With DFT-r2SCAN, we obtain for DyFeSi (dysprosium iron silicide) [P4/nmm, No. 129] a Dy 5d projected DOS at the Fermi level (states/eV per Dy atom) of 0.99, a Fe 3d projected DOS at the Fermi level (states/eV per Fe atom) of 1.03 and a Si 3p projected DOS at the Fermi level (states/eV per Si atom) of 0.17. With DFT-r2SCAN, we obtain for La2Au5Al5 intermetallic [Pmmm, No. 47] a La 5d projected DOS at the Fermi level (states/eV per La atom) of 0.57, a La 4f projected DOS at the Fermi level (states/eV per La atom) of 0.092, an Au 5d projected DOS at the Fermi level (states/eV per Au atom) of 0.068 and an Al 3p projected DOS at the Fermi level (states/eV per Al atom) of 0.27. Calculations on Ba3ZnGa intermetallic [Cmcm, No. 63] with r²SCAN+rVV10 yield a Ba 5d projected DOS at the Fermi level (states/eV per Ba atom) of 0.59, a Zn 3d projected DOS at the Fermi level (states/eV per Zn atom) of 0.006, a Ga 4s projected DOS at the Fermi level (states/eV per Ga atom) of 0.020 and a Ga 4p projected DOS at the Fermi level (states/eV per Ga atom) of 0.70. Calculations on Gd3Pt4 [R-3] with DFT-r2SCAN yield a Gd 5d projected DOS at the Fermi level (states/eV per Gd atom) of 0.43, a Gd 4f projected DOS at the Fermi level (states/eV per Gd atom) of 0.017 and a Pt 5d projected DOS at the Fermi level (states/eV per Pt atom) of 0.10. With DFT-r2SCAN, we obtain for ZrNi4Au intermetallic [F-43m, No. 216] a Zr 4d projected DOS at the Fermi level (states/eV per Zr atom) of 0.21, a Ni 3d projected DOS at the Fermi level (states/eV per Ni atom) of 0.55 and an Au 5d projected DOS at the Fermi level (states/eV per Au atom) of 0.041. Calculations on O7SbTl3 [Cmcm, No. 63] with DFT-r2SCAN yield a Tl 6s projected DOS at the Fermi level (states/eV per Tl atom) of 0.002, a Tl 6p projected DOS at the Fermi level (states/eV per Tl atom) of 0.00, a Sb 5s projected DOS at the Fermi level (states/eV per Sb atom) of 0.001, a Sb 5p projected DOS at the Fermi level (states/eV per Sb atom) of 0.00 and an O 2p projected DOS at the Fermi level (states/eV per O atom) of 0.041. Calculations on Ba2TbReO6 [Fm-3m] with DFT-r2SCAN yield a Ba 5d projected DOS at the Fermi level (states/eV per Ba atom) of 0.082, a Tb 5d projected DOS at the Fermi level (states/eV per Tb atom) of 0.096, a Re 5d projected DOS at the Fermi level (states/eV per Re atom) of 2.34 and an O 2p projected DOS at the Fermi level (states/eV per O atom) of 0.23. Calculations on MnNi3Cu4 intermetallic [C2/m, No. 12] with DFT-r2SCAN yield a Mn 3d projected DOS at the Fermi level (states/eV per Mn atom) of 0.31, a Ni 3d projected DOS at the Fermi level (states/eV per Ni atom) of 0.80 and a Cu 3d projected DOS at the Fermi level (states/eV per Cu atom) of 0.14.